| formula | symmetry | case | theory | remark | result |
|---|---|---|---|---|---|
| V3InO6 | R3 | - | MACE-MPA-0 (machine-learned potential) | doubtful | elastic modulus C44 5.76 GPa; ν (Hill average) 0.380; longitudinal wave speed cL in a polycrystal 5.002 km/s; transverse acoustic velocity vT in polycrystalline form 2.200 km/s; Debye temperature derived from elastic moduli 254.4 K |
| Mo2Rh2Cu | I4mm | - | PBE | - | atomic volume 14.3 Å³ per atom |
| GeS | - | atomically thin sheet, in-plane εxx = εyy = +1% | PBE | - | lowest q = 0 optical phonon frequency ν_opt (minus sign if imaginary) 88.36 cm⁻¹ |
| Pb₂SnTiO₆ | R3m | - | r2SCAN | - | electron band mass 0.99 mₑ |
| ordered Hf₀.₅Ti₀.₅O₂ | C2/m | +1.5% [010] uniaxial strain | PBE | - | electron band mass 0.84 mₑ |
| Si₂GeO₆ | C2 | -0.5% [010] uniaxial strain | PBE | - | longest Ge–neighbour distance in the first coordination sphere 1.747 Å |
| Sn₂GeSi₃N₈ | Pm | - | HSE06@PBE | - | calculated smallest valence-to-conduction band gap at the same k-point 3.226 eV |
| Mn₂Ni₂N | Cmmm | - | r2SCAN | - | density of states N(E) averaged over approximately EF ± 0.2 eV 0.485 states/eV per atom; spin polarization ratio near the Fermi energy 14.13 %; max. atomic spin moment ms 3.416 Bohr magnetons |
| Co₃Zn₂O₈ | P6₃mc | - | PBEsol | - | max. atomic spin moment ms 0.605 Bohr magnetons |
| Al4TeSe2S | - | sheet, +1% uniaxial strain in its plane, at right angles to a shortest lattice vector | PBEsol | - | direction-averaged hole mass mh (harmonic mean) 0.232 mₑ; total energy per atom referenced to zero strain 0.578 meV/atom; in-plane uniaxial stress (+ tensile, − compressive) 0.649 N/m |
| MgCdZn₂S₄ | Pm | - | PBE | - | formation energy -0.91 eV/atom |
| CaNb₂O₆ | Fm3̄m | - | SevenNet-0 (machine-learned potential) | - | VRH shear modulus G 91.56 GPa; polycrystalline Young's modulus (Hill) 236.2 GPa; elastic modulus C11 413.2 GPa; elastic modulus C12 74.46 GPa; elastic modulus C44 59.10 GPa; ν (Hill average) 0.290 |